r2SCANh run on zircon-type LuVO4 (No. 141) finished: electronic permittivity = 3.94, lowest optical vibration at Γ = 100 cm⁻¹, highest vibration at Γ, with the longitudinal shift = 992 cm⁻¹
r2SCANh run on SnWO4 (No. 52) finished: electronic permittivity = 5.93, lowest optical vibration at Γ = -25 cm⁻¹, highest vibration at Γ, with the longitudinal shift = 997 cm⁻¹
hybrid DFT (HSE06) run on ordered LiTa0.75Nb0.25O3 (No. 146) finished: electronic permittivity = 4.39, lowest optical vibration at Γ = 120 cm⁻¹, highest vibration at Γ, with the longitudinal shift = 929 cm⁻¹
HSE06, on the structure from r2SCAN+U run on NiGeO3 (No. 148) finished: electronic permittivity = 4.06
r2SCAN+U run on VSbO5 (No. 15) finished: electronic permittivity = 3.95, lowest optical vibration at Γ = 77 cm⁻¹, highest vibration at Γ, with the longitudinal shift = 1006 cm⁻¹
DFT (r2SCAN) run on MgZn2O3 (No. 44) finished: electronic permittivity = 3.70, lowest optical vibration at Γ = 119 cm⁻¹, highest vibration at Γ, with the longitudinal shift = 638 cm⁻¹, mean frequency of the polar vibrations = 409 cm⁻¹
r2SCANh run on LiBi3O6 (No. 146) finished: electronic permittivity = 5.05, lowest optical vibration at Γ = 74 cm⁻¹, highest vibration at Γ, with the longitudinal shift = 600 cm⁻¹
HSE06, on the structure from r2SCAN run on SrGd2O4 (No. 62) finished: electronic permittivity = 3.86
DFT (r2SCAN) run on Ca2Nb2O7 (No. 227) finished: electronic permittivity = 5.09, lowest optical vibration at Γ = -76 cm⁻¹, highest vibration at Γ, with the longitudinal shift = 878 cm⁻¹
DFT (r2SCAN) run on Ag2ZnSiO4 (No. 7) finished: electronic permittivity = 4.06
HSEsol run on MgHgTe2 (R3m) finished: electronic permittivity = 7.77, lowest optical vibration at Γ = 29 cm⁻¹, highest vibration at Γ, with the longitudinal shift = 274 cm⁻¹
r2SCAN0 run on Sr6ScAl(BO3)6 (No. 148) finished: electronic permittivity = 2.88, lowest optical vibration at Γ = 107 cm⁻¹, highest vibration at Γ, with the longitudinal shift = 1405 cm⁻¹
DFT (r2SCAN) run on Y7ScO12 (C2/c) finished: electronic permittivity = 3.82, lowest optical vibration at Γ = 111 cm⁻¹, highest vibration at Γ, with the longitudinal shift = 630 cm⁻¹, mean frequency of the polar vibrations = 308 cm⁻¹
HSE06, on the structure from r2SCAN+U run on Fe2WO6 (No. 136) finished: electronic permittivity = 6.09
B3LYP run on MgBeSn2P4 (I-4) finished: electronic permittivity = 8.83, lowest optical vibration at Γ = 103 cm⁻¹, highest vibration at Γ, with the longitudinal shift = 512 cm⁻¹
DFT (r2SCAN) run on wurtzite-stannite Ag2ZnGeS4 finished: electronic permittivity = 6.33, lowest optical vibration at Γ = 32 cm⁻¹, highest vibration at Γ, with the longitudinal shift = 407 cm⁻¹, mean frequency of the polar vibrations = 199 cm⁻¹
HSE06, on the structure from r2SCAN+U run on MgMnF5 (No. 2) finished: electronic permittivity = 2.16
r2SCANh run on CuZn3InS5 (No. 20) finished: electronic permittivity = 5.79, lowest optical vibration at Γ = 60 cm⁻¹, highest vibration at Γ, with the longitudinal shift = 359 cm⁻¹
r2SCANh run on orthorhombic LaRhO3 finished: electronic permittivity = 7.22, lowest optical vibration at Γ = 83 cm⁻¹, highest vibration at Γ, with the longitudinal shift = 648 cm⁻¹
hybrid DFT (HSE06) run on tetragonal CaTiO3 (I4/mcm) finished: electronic permittivity = 5.04, lowest optical vibration at Γ = -106 cm⁻¹, highest vibration at Γ, with the longitudinal shift = 862 cm⁻¹ [observed: CaTiO3 (Pnma): electronic permittivity = 6 (square of refractive index)]
DFT (r2SCAN) run on beta-Sr2SiO4 (No. 14) finished: electronic permittivity = 3.07, lowest optical vibration at Γ = 71 cm⁻¹, highest vibration at Γ, with the longitudinal shift = 1024 cm⁻¹, mean frequency of the polar vibrations = 153 cm⁻¹
r2SCAN0 run on lanarkite (Pb2O(SO4)) finished: electronic permittivity = 3.53, lowest optical vibration at Γ = 36 cm⁻¹, highest vibration at Γ, with the longitudinal shift = 1225 cm⁻¹
hybrid DFT (HSE06) run on Ba3W2O9 (C2/c) finished: electronic permittivity = 4.13, lowest optical vibration at Γ = 28 cm⁻¹, highest vibration at Γ, with the longitudinal shift = 908 cm⁻¹
hybrid DFT (HSE06) run on MgTa2O6 (No. 60) finished: electronic permittivity = 3.97, lowest optical vibration at Γ = 61 cm⁻¹, highest vibration at Γ, with the longitudinal shift = 925 cm⁻¹